DFT results

According to r²SCAN ΔSCF on r²SCAN+rVV10 geometries, a C atom (in C5H7O2; bonded to O and 2 C; one of 2 alike) of reacted acetylacetone (enol) (split into C5H7O2 (on Hf) and H (on O)) on bare monoclinic HfO2(001) (coverage 0.95 per nm²) (remark: not checked against measurements; the surface is metastable, as it has a lower form; other products may be lower; less sure, as electrons probably drifted into a level that the hole pulls down) has a core-level C 1s binding-energy shift relative to C bonded to O and 2 C in gaseous Hacac, C-O 1.25 Å, C-C 1.43 to 1.50 Å of 0.26 eV and a final-state (screening) part of the C 1s shift (relative to C bonded to O and 2 C in gaseous Hacac, C-O 1.25 Å, C-C 1.43 to 1.50 Å) of -1.50 eV. According to HSE06 ΔSCF on r²SCAN+rVV10 geometries, a C atom (bonded to H, 2 C and Co; one of 5 alike) of intact adsorbed CoCp(CO)2 on pristine (-111) facet of m-ZrO2 (coverage 0.75 × 10¹⁴ cm⁻²) (remark: not checked against measurements; less sure, as electrons probably drifted into a level that the hole pulls down) has a core-level C 1s binding-energy shift (relative to C bonded to H, 2 C and Co in gaseous CoCp(CO)2) of -1.29 eV. According to PBEsol ΔSCF on r²SCAN+rVV10 geometries, a C atom (bonded to 3 H and N; C-N 1.46 Å; one of 4 alike) of intact adsorbed Hf(NMe2)4 on hydroxylated wurtzite ZnO(0001), with 5.6 bridging OH per nm² (coverage 0.92 per nm²) (remark: not checked against measurements; the slab has an unscreened polarization field; a bond of the surface opens) has a core-level C 1s binding-energy shift relative to C bonded to 3 H and N in gaseous Hf(NMe2)4, a mean over 8 such atoms of -2.39 eV. According to r²SCAN ΔSCF on r²SCAN+rVV10 geometries, a C atom (in CH3; bonded to 3 H, and to Si of the surface) of reacted GaMe3 (split into C2H6Ga (on C) and CH3 (on Si)) on bare 4H-SiC(11-20) (coverage 0.93 per nm²) (remark: not checked against measurements; other products may be lower) has an E_B(C 1s) − E_B(C 1s, C bonded to 3 H and Ga in gas-phase GaMe3) of -0.87 eV, an initial-state term of the C 1s core-level shift versus C with 3 H and Ga neighbours in GaMe3 vapour of 0.62 eV and a final-state part of the C 1s binding-energy shift vs. C bonded to 3 H and Ga in gas-phase TMGa of -1.49 eV.